Sc2ZrN3 (space group P-3m1) by DFT-r2SCAN => density of states within about 0.4 eV of the Fermi level 0.171 states/eV per atom
rock-salt ScSe (space group Fm-3m), La substituting for Sc, 1 in 16 by DFT-HSE06 => density of states within about 0.4 eV of the Fermi level 0.513 states/eV per atom
BaAg2BiAs (space group P4/nmm), Rb_{Ba}, 1/8 substitution by DFT-r2SCAN => density of states within about 0.4 eV of the Fermi level 0.279 states/eV per atom
Sc2SbS (space group R-3m), Se_{S}, 1/7 substitution by DFT-r2SCAN => density of states within about 0.4 eV of the Fermi level 0.439 states/eV per atom
post-perovskite calcium iridate, Al_{Ir}, 1/6 substitution by HSE12s => density of states within about 0.4 eV of the Fermi level 0.184 states/eV per atom
tetragonal Nb4N3, Ta_{Nb} (5-fold site), 1/20 substitution by r2SCAN+SOC => density of states within about 0.4 eV of the Fermi level 0.374 states/eV per atom
Sr7In3O2 (space group P2/m) by DFT-PBEsol => density of states within about 0.4 eV of the Fermi level 0.485 states/eV per atom
V2TaNb2C5 (space group C2/m), neutral H interstitial, 30-atom cell by optB88-vdW => density of states within about 0.4 eV of the Fermi level 0.418 states/eV per atom
Sc2Pd3Al (space group P-3m1) by DFT-HSE06 => density of states within about 0.4 eV of the Fermi level 0.427 states/eV per atom
δ-Al3Ni2, Ru_{Ni}, 1/12 substitution by mBEEF => density of states within about 0.4 eV of the Fermi level 0.318 states/eV per atom
FeCo6P4 (space group P-6m2), Pt_{Co} (4-fold site), 1/18 substitution by r2SCAN+rVV10 (remark: not the ground state; doubtful: the cells may be in different spin or electronic states, so their differences needn't come from the stated change) => density of states within about 0.4 eV of the Fermi level 0.505 states/eV per atom, spin polarisation near the Fermi level -28.67 %, net spin moment of the cell 11.01 μB, largest spin moment on one atom 3.031 μB
rock-salt InP (space group Fm-3m) by DFT-r2SCAN (remark: doubtful) => density of states within about 0.4 eV of the Fermi level 0.378 states/eV per atom